Calculated properties

## amorphous LaAlO3, reaction La-O + H2 → La-H + H-O of one molecule with one La-O bond, at one 2.64 Å bond picked as typical, with the attacked La bonded to 7 O, and the leaving O to 2 Al and 1 La at angles of 92° and 113° to the bond
PBE0-D3(BJ) on r2SCAN+rVV10 geometries results
remark: not checked against measurements; a learned potential made the glass; other bonds change too; the search is unsure in glasses with a metal
reactant complex energy with respect to the isolated molecule and the empty glass: 0.11 eV

## glassy HfSiO₄, reaction Si-O + HCl → Si-Cl + H-O of one molecule with one Si-O bond, for cleavage of one typical Si–O bond of length 1.65 Å, Si center bound to 4 O, departing O bound to 1 Si and 2 Hf, angles at O of 125° and 137° to the bond
r2SCAN on r2SCAN+rVV10 geometries results
remark: not checked against measurements; a learned potential made the glass; the search is unsure in glasses with a metal
reactant complex energy with respect to the isolated molecule and the empty glass: 1.34 eV

## glassy InGaZnO₄, reaction Zn-O + CH3OH → Zn-OCH3 + H-O of one molecule with one Zn-O bond, single representative site, bond length 1.99 Å, nearest neighbors 5 O for the attacked Zn and 3 Zn and 1 Ga for the leaving O, whose other bonds lie at 101°, 105° and 132° to the breaking bond
r2SCAN+rVV10 results
remark: not checked against measurements; a learned potential made the glass; other bonds change too; the search is unsure in glasses with a metal
reactant complex energy with respect to the isolated molecule and the empty glass: 3.30 eV

## silicon-rich hydrogenated amorphous silicon nitride (SiN:H) with 13% H (modelled as Si52N56H16), reaction Si-Si + NH3 → Si-NH2 + H-Si of one molecule with one Si-Si bond, at one 2.43 Å bond picked for a low transition state, with the attacked Si bonded to 3 N and 1 Si, and the leaving Si to 1 H, 2 N and 1 Si at angles of 106°, 110° and 117° to the bond
r2SCAN on r2SCAN+rVV10 geometries results
remark: not checked against measurements; the glass is a bond-switching model
reactant complex energy with respect to the isolated molecule and the empty glass: -0.11 eV

## hydrogenated amorphous silicon carbonitride (SiCN:H) with 21% H (modelled as Si46N32C26H28), reaction Si-N + HCl → Si-Cl + H-N of one molecule with one Si-N bond, at one 1.71 Å bond picked for a low transition state and as typical, with the attacked Si bonded to 1 H and 3 N, and the leaving N to 1 H and 2 Si at angles of 92° and 131° to the bond
PBE0-D3(BJ) on r2SCAN+rVV10 geometries results
remark: not checked against measurements; the glass is a bond-switching model; this glass's gap and easiest reactions may be those of defects
reactant complex energy with respect to the isolated molecule and the empty glass: -0.60 eV

## BPSG with an atomic ratio B:P:Si = 3:2:14 (modeled as Si₂₈B₆P₄O₇₅), reaction P=O + H2 → P(H)-OH of one molecule with one P=O bond, at one 1.46 Å bond picked for a low transition state, with the attacked P bonded to O at 1.46, O at 1.55, O at 1.57 and O at 1.57 Å, and the double bond's O to 1 P
PBE0-D3(BJ) on r2SCAN+rVV10 geometries results
remark: not checked against measurements; the glass is a bond-switching model
reactant complex energy with respect to the isolated molecule and the empty glass: 0.19 eV

## amorphous SnO2, reaction Sn-O + H2O → Sn-OH + H-O of one molecule with one Sn-O bond, at one 2.22 Å bond picked as typical, with the attacked Sn bonded to 7 O, and the leaving O to 3 Sn at angles of 113° and 139° to the bond
r2SCAN on r2SCAN+rVV10 geometries results
remark: not checked against measurements; a learned potential made the glass; other bonds change too; the search is unsure in glasses with a metal
reactant complex energy with respect to the isolated molecule and the empty glass: 0.89 eV

## glassy As₂Se₃, reaction Se-Se + H2 → Se-H + H-Se of one molecule with one Se-Se bond, one 2.37 Å site chosen for a low transition-state energy, attacked Se having 1 Se and 1 As nearest neighbours, leaving Se having 1 Se and 1 As, at an angle of 86° to the bond
r2SCAN+rVV10 results
remark: not checked against measurements; a learned potential made the glass
reactant complex energy with respect to the isolated molecule and the empty glass: 0.05 eV